Calculated properties

AlCu₂Nb in P4/mmm, tetragonal by PET-OMat-S (machine-learned potential) -> elastic stiffness c44 114.3 GPa, νH 0.309
AgCu₂Ga in P4/mmm, tetragonal by HSE12s -> elastic stiffness c44 72.87 GPa
In5GaAlN7 in R3m by PET-MAD-S 1.6 (machine-learned potential) -> elastic stiffness c44 103.4 GPa, νH 0.288, longitudinal acoustic velocity (polycrystalline average) 6.502 km/s, speed of sound (shear waves, polycrystal) 3.545 km/s, Debye temperature from elastic constants 521.5 K
AgPSe2 in R-3m by MACE-MPA-0 (machine-learned potential) -> elastic stiffness c44 19.09 GPa, νH 0.349, longitudinal acoustic velocity (polycrystalline average) 3.809 km/s, speed of sound (shear waves, polycrystal) 1.836 km/s, Debye temperature from elastic constants 224.0 K
B₂BaBe₂CdF₂O₆ in P3̄, trigonal by PET-OMat-S (machine-learned potential) -> elastic stiffness c44 33.79 GPa, νH 0.247, longitudinal acoustic velocity (polycrystalline average) 5.796 km/s, speed of sound (shear waves, polycrystal) 3.361 km/s, Debye temperature from elastic constants 495.1 K
CrN₄NbTi₂ in R3m, rhombohedral by MACE-MPA-0 (machine-learned potential) -> elastic stiffness c44 158.6 GPa, νH 0.302, longitudinal acoustic velocity (polycrystalline average) 8.083 km/s, speed of sound (shear waves, polycrystal) 4.301 km/s, Debye temperature from elastic constants 672.2 K
Cu₂SnZr in P6₃/mmc, hexagonal by PET-OMat-S (machine-learned potential) -> elastic stiffness c44 54.49 GPa, νH 0.341, longitudinal acoustic velocity (polycrystalline average) 4.562 km/s, speed of sound (shear waves, polycrystal) 2.243 km/s, Debye temperature from elastic constants 290.8 K
Ni₁₃Ti₃ in P6̄m2, hexagonal by MACE-MPA-0 (machine-learned potential) -> elastic stiffness c44 67.92 GPa, νH 0.308, longitudinal acoustic velocity (polycrystalline average) 5.980 km/s, speed of sound (shear waves, polycrystal) 3.151 km/s, Debye temperature from elastic constants 463.9 K
La₂Ru₂SiSn in P4mm, tetragonal by PET-OMat-S (machine-learned potential) -> elastic stiffness c44 9.95 GPa, νH 0.312
PtRu₂Sc₃ in P4/mmm, tetragonal by MACE-MPA-0 (machine-learned potential) -> elastic stiffness c44 55.17 GPa, νH 0.303, longitudinal acoustic velocity (polycrystalline average) 5.207 km/s, speed of sound (shear waves, polycrystal) 2.765 km/s, Debye temperature from elastic constants 358.9 K
SrPb3Po4 in Pm-3m by vdW-DF-C09 -> elastic stiffness c44 11.00 GPa, νH 0.263, longitudinal acoustic velocity (polycrystalline average) 2.836 km/s, speed of sound (shear waves, polycrystal) 1.609 km/s, Debye temperature from elastic constants 160.1 K
Hg₃Mg₃SSe₅ in P3m1, trigonal by GGA-PBEsol -> elastic stiffness c44 12.47 GPa, νH 0.372, longitudinal acoustic velocity (polycrystalline average) 3.496 km/s, speed of sound (shear waves, polycrystal) 1.578 km/s, Debye temperature from elastic constants 176.6 K